Calculated properties

Crystal & Space group & Case & Theory & Remark & E$_m$ in the (001) plane (w/o ZPE) [eV] & ZPE-corrected (001) in-plane migration barrier (ZPE from r2SCAN) [eV] \\
\hline
TiAl$_3$ (titanium trialuminide) & I4/mmm & migration of the I interstitial, host Al pushed off its site and replaced by I in the relaxed initial state & RPBE on rescaled r2SCAN geometries & not checked against measurements; the lowest interstitial has a host atom off its site, which may take a high barrier to reach; a lower, broken-up form of the interstitial isn't counted; the small cell strains the saddle, raising its energy; a lower path may have been missed; reaching this path from the most stable site may cost more & 2.11 & 2.10 \\
Ti (titanium) & P6$_3$/mmc & migration of the S interstitial & r2SCAN+rVV10 on rescaled r2SCAN geometries & not checked against measurements & 1.17 & 1.15 \\